| formula | system | theory | remark | result |
|---|---|---|---|---|
| (001)-oriented monoclinic HfO2 after surface hydroxylation (7.6 × 10¹⁴ OH/cm² in bridging sites) | N atom (in C8H25N4Sn; bonded to H, 2 C and Sn; donating an H bond to O) of reacted Sn(NMe2)4 (turned into C8H25N4Sn (with H from the slab, on Hf and O)), surface concentration Γ = 0.95 nm⁻² | PBEsol ΔSCF on r2SCAN+rVV10 geometries | its lab check passed, but had no case like this; other products may be lower | binding energy E_b of the nitrogen 1s level with respect to the vacuum level of the surface without adsorbates (calibrated to one measured line) 404.91 eV |
| SiO2 on the polar faces of 4H-SiC | added N atom (bonded to 3 Si at 1.77 to 2.02 Å; 0.3 Å into the amorphous SiO2 from the interface at the Si face (0001) of 4H-SiC) at a C dangling bond (backed by three Si, a C adatom over a second-layer C) with N in place of the C (charge 0; 0.3 Å into the amorphous SiO2 from the interface at the Si face (0001) of 4H-SiC) in a stack | r2SCAN ΔSCF on HSE06 geometries | atoms' shifts narrowly missed their lab check; one small model of the interface; atoms move off their sites | N 1s BE (vs. 4H-SiC VBM, calibrated to one measured line) 394.70 eV |
| TiN(001)/m-HfO2(010)/TiN(001) stack | N atom (bonded to 6 Ti at 2.08 to 2.20 Å; 3.0 Å from the defect's centre; 2.1 Å into the electrode from the electrode's outer plane) at an N vacancy (4.2 Å into the electrode from the electrode's outer plane) in a stack | LAK ΔSCF on r2SCAN geometries | atoms' shifts narrowly missed their lab check; one small model of the interface; the stack has a lower, rebuilt form | N 1s core-electron binding energy (CEBE) from the Fermi level, with one-line calibration to experiment 397.11 eV; N 1s core-level shift relative to the mean binding energy inside the defect-free electrode 0.14 eV |
| bare (10-10) face of beta-Si3N4 | surface N atom (bonded to 3 Si, and to Zr of the adsorbate; 0.3 Å below the adsorbate-free surface's top heavy atom) beside reacted ZrCl4 (split into Cl2Zr (on N and Si) and 2 × Cl (on Si)), surface concentration Γ = 0.76 nm⁻² | r2SCAN ΔSCF on r2SCAN+rVV10 geometries | its lab check passed, but had no case like this; other products may be lower | binding energy E_b of the nitrogen 1s level with respect to the vacuum level of the surface without adsorbates (calibrated to one measured line) 404.42 eV; N 1s core-level shift with respect to the substrate line 0.91 eV; N 1s BE shift from the substrate line (initial-state part only) 0.98 eV; N 1s final-state shift vs. the substrate line -0.07 eV |
| Si0.5Ge0.5(100), with OH on each dimer's Si and H on its Ge, on alternate sides of the row | N atom (in C8H26N4Sn; bonded to H, 2 C and Sn; donating an H bond to O; N-C 1.46 Å, N-Sn 2.30 Å) of reacted Sn(NMe2)4 (turned into C8H26N4Sn (with H2 from the slab, on Ge)), coverage 0.82 per nm² | HSE06 ΔSCF on r2SCAN+rVV10 geometries | its lab check passed, but had no case like this; one random arrangement of the alloy; other products may be lower | binding energy E_b of the nitrogen 1s level with respect to the vacuum level of the surface without adsorbates (calibrated to one measured line) 403.89 eV |
| (0001) face of wurtzite-structure ZnO after hydroxylation, carrying 5.6 OH bridges per nm² | N atom (in C5H15N2Sn; bonded to 2 C and Sn) of the adsorbed product of the step O-H* + SnMe(NMe2)3 → O-SnMe(NMe2)2* + HNMe2, surface concentration Γ = 0.92 nm⁻² | r2SCAN ΔSCF on r2SCAN+rVV10 geometries | its lab check passed, but had no case like this; the slab has an unscreened polarization field; the slab's own field lowers the top's lines by roughly 0.2 eV against the substrate's; the product may have lower forms | binding energy E_b of the nitrogen 1s level with respect to the vacuum level of the surface without adsorbates (calibrated to one measured line) 400.90 eV |
| orthorhombic-phase (100) Hf0.5Zr0.5O2 on top of a-SiO2 | added N atom (bonded to 1 Si at 1.63 Å, 1 Hf at 2.05 Å and 1 Zr at 2.06 Å; 0.3 Å into the orthorhombic Hf0.5Zr0.5O2 from the interface) at an O vacancy with added N (charge -1; 0.3 Å into the orthorhombic Hf0.5Zr0.5O2 from the interface) in a stack | PBEsol ΔSCF on HSE06 geometries | atoms' shifts narrowly missed their lab check; one small model of the interface; the alloy is an ordered stand-in | core-level N 1s binding energy (from the valence band maximum of orthorhombic Hf0.5Zr0.5O2, calibrated to one measured line) 393.68 eV |
| OH-terminated bixbyite In2O3(111) with a bridging OH density of 3.4 nm⁻² | N atom (in C4H13N2Si; bonded to 2 C and Si, and to In of the surface) of the adsorbed product of the step O-H* + SiH(NMe2)3 → O-SiH(NMe2)2* + HNMe2, surface concentration Γ = 0.56 nm⁻² | HSE06 ΔSCF on r2SCAN+rVV10 geometries | its lab check passed, but had no case like this; the product may have lower forms | binding energy E_b of the nitrogen 1s level with respect to the vacuum level of the surface without adsorbates (calibrated to one measured line) 403.52 eV |
| bare GaN(10-10) | N atom (bonded to 2 C, and to Ga of the surface) of intact adsorbed pyridine, coverage 1.01 per nm² | PBEsol ΔSCF on r2SCAN+rVV10 geometries | its lab check passed, but had no case like this; less sure, as electrons probably drifted into a level that the hole pulls down | binding energy E_b of the nitrogen 1s level with respect to the vacuum level of the surface without adsorbates (calibrated to one measured line) 405.58 eV; N 1s core-level shift with respect to the substrate line 3.50 eV |
| bare, unpassivated (111) Cu2O | N atom (bonded to 2 C and Si, and to Cu of the surface) of intact adsorbed SiMe3(NMe2), surface concentration Γ = 0.81 nm⁻² | HSE06 ΔSCF on r2SCAN+rVV10 geometries | its lab check passed, but had no case like this; another termination may be more stable; the surface is metastable, as it has a lower form | binding energy E_b of the nitrogen 1s level with respect to the vacuum level of the surface without adsorbates (calibrated to one measured line) 404.94 eV |
| pristine platinum (111) substrate | N atom (bonded to 3 Pt of the surface) of adsorbed atomic N, surface concentration Γ = 0.94 nm⁻² | PBEsol ΔSCF on r2SCAN+rVV10 geometries | - | E_B(N 1s) (E_F = 0, calibrated to one experimental line) 397.74 eV |
| (-111)-oriented monoclinic ZrO2 after surface hydroxylation (4.5 × 10¹⁴ OH/cm² in bridging sites) | N atom (in C4H12HfN2; bonded to 2 C and Hf; accepting an H bond from O) of the adsorbed product of the step O-H* + O-Hf(NMe2)3* → (O)2Hf(NMe2)2* + HNMe2 (earlier: Hf(NMe2)4 binds at O-H and loses NMe2 as HNMe2), surface concentration Γ = 0.75 nm⁻² | r2SCAN ΔSCF on r2SCAN+rVV10 geometries | its lab check passed, but had no case like this; the product may have lower forms | binding energy E_b of the nitrogen 1s level with respect to the vacuum level of the surface without adsorbates (calibrated to one measured line) 402.34 eV |
| bare Ir(111) | N atom (bonded to C and Ta, and to Ir of the surface) of intact adsorbed Ta(NtBu)(NEt2)3, coverage 0.63 per nm² | r2SCAN ΔSCF on r2SCAN+rVV10 geometries | its lab check passed, but had no case like this | E_B(N 1s) (E_F = 0, calibrated to one experimental line) 396.83 eV |
| a-Al2O3 (7.2 OH/nm²) | N atom (in C16H41N4Ta; bonded to C and Ta) of reacted Ta(NtBu)(NEt2)3 (turned into C16H41N4Ta (with H2 from the slab, on O)), surface concentration Γ = 0.45 nm⁻² | HSE06 ΔSCF on r2SCAN+rVV10 geometries | its lab check passed, but had no case like this; one small patch, and a learned potential made the glass; the surface is metastable, as it has a lower form; other products may be lower | binding energy E_b of the nitrogen 1s level with respect to the vacuum level of the surface without adsorbates (calibrated to one measured line) 401.64 eV |
| pristine copper (111) substrate | N atom (bonded to 2 C and W, and to Cu of the surface; one of 2 alike) of intact adsorbed W(NtBu)2(NMe2)2, surface concentration Γ = 0.67 nm⁻² | RPBE ΔSCF on r2SCAN+rVV10 geometries | its lab check passed, but had no case like this | E_B(N 1s) (E_F = 0, calibrated to one experimental line) 398.71 eV |
| bare Ru(0001) | N atom (bonded to 2 C and Ta, and to Ru of the surface; one of 2 alike) of intact adsorbed Ta(NtBu)(NEt2)3, coverage 0.63 per nm² | PBEsol ΔSCF on r2SCAN+rVV10 geometries | its lab check passed, but had no case like this | E_B(N 1s) (E_F = 0, calibrated to one experimental line) 398.23 eV |
| pristine (001) facet of C54-type TiSi2 | N atom (in C9H24N3Ti; bonded to 2 C and Ti, and to Ti of the surface) of reacted Ti(NEtMe)4 (split into C9H24N3Ti (on Si and Ti) and C3H8N (on Ti)), surface concentration Γ = 0.64 nm⁻² | r2SCAN ΔSCF on r2SCAN+rVV10 geometries | its lab check passed, but had no case like this; the thin slab distorts; the surface is metastable, as it has a lower form; other products may be lower | E_B(N 1s) (E_F = 0, calibrated to one experimental line) 398.28 eV |
| TiN(111) slab capped by a complete layer of NH in place of the next N plane | surface N atom (bonded to H and 3 Ti, and to Al of the adsorbate; donating an H bond to N; 0.2 Å above the adsorbate-free surface's top heavy atom) beside intact adsorbed AlMe2(OiPr), surface concentration Γ = 1.08 nm⁻² | r2SCAN ΔSCF on r2SCAN+rVV10 geometries | its lab check passed, but had no case like this; an idealized termination | E_B(N 1s) (E_F = 0, calibrated to one experimental line) 397.03 eV; N 1s core-level shift with respect to the substrate line -0.19 eV; N 1s BE shift from the substrate line (initial-state part only) -0.83 eV; N 1s final-state shift vs. the substrate line 0.64 eV |
| Si(100)-(2×1), with one OH and one H on each dimer, and every OH on the same side of the row | N atom (in a molecule with no bond to the surface; bonded to 3 C; one of 2 alike) of intact adsorbed 1,3-dimethylimidazol-2-ylidene, coverage 0.85 per nm² | r2SCAN ΔSCF on r2SCAN+rVV10 geometries | the surface is metastable, as it has a lower form; at best metastable, as a reacted form is lower; less sure, as electrons probably drifted into a level that the hole pulls down | binding energy E_b of the nitrogen 1s level with respect to the vacuum level of the surface without adsorbates (calibrated to one measured line) 406.03 eV |
| α-cristobalite SiO2(101) with 4.9 single silanols per nm² | N atom (in H5N2Si; bonded to 2 H and N; accepting an H bond from O, donating an H bond to O) of the adsorbed product of the step O-SiH3* + N2H4 → O-SiH2(NHNH2)* + H2 (earlier: SiH3(NiPr2) binds at O-H and loses NiPr2 as HNiPr2), coverage 0.61 per nm² | r2SCAN ΔSCF on r2SCAN+rVV10 geometries | its lab check passed, but had no case like this; the product may have lower forms | binding energy E_b of the nitrogen 1s level with respect to the vacuum level of the surface without adsorbates (calibrated to one measured line) 406.28 eV |
| a-InGaZnO4 (6.9 OH/nm²) | N atom (bonded to H, C and Si, and to Ga of the surface) of intact adsorbed SiH2(NHtBu)2, surface concentration Γ = 0.43 nm⁻² | HSE06 ΔSCF on r2SCAN+rVV10 geometries | its lab check passed, but had no case like this; one small patch, and a learned potential made the glass; the surface is metastable, as it has a lower form; a bond of the surface opens | binding energy E_b of the nitrogen 1s level with respect to the vacuum level of the surface without adsorbates (calibrated to one measured line) 403.72 eV |
| a-Al2O3 on a-InGaZn4O7 | added N atom (bonded to 1 O at 1.50 Å, 2 Al at 1.88 to 1.94 Å and 1 Zn at 2.19 Å; 2.1 Å into the amorphous Al2O3 from the interface) at an O vacancy with 2 N in place of 2 O beside it (charge +2; 1.2 Å into the amorphous Al2O3 from the interface) in a stack | HSE06 ΔSCF | atoms' shifts narrowly missed their lab check; one small model of the interface; includes a wider rearrangement of the stack | core-level N 1s binding energy (on a scale that puts the mean O 1s line of the amorphous Al2O3 at 531 eV, calibrated to one measured line of each element) 398.76 eV |
| bare, unpassivated (110) InP | N atom (in H3N2; bonded to 2 H and N, and to In of the surface) of the adsorbed product of the step N2H4 → NHNH2* + H* (N2H4 dissociates at a bond to H), surface concentration Γ = 0.68 nm⁻² | PBEsol ΔSCF on r2SCAN+rVV10 geometries | its lab check passed, but had no case like this; the product may have lower forms | binding energy E_b of the nitrogen 1s level with respect to the vacuum level of the surface without adsorbates (calibrated to one measured line) 404.94 eV |
| bare Al(111) | N atom (in NH; bonded to H, and to 3 Al of the surface) of the adsorbed product of the step NH2* → NH* + H* (earlier: NH2 is adsorbed alone), coverage 0.91 per nm² | r2SCAN ΔSCF on r2SCAN+rVV10 geometries | its lab check passed, but had no case like this; the product may have lower forms | E_B(N 1s) (E_F = 0, calibrated to one experimental line) 397.48 eV |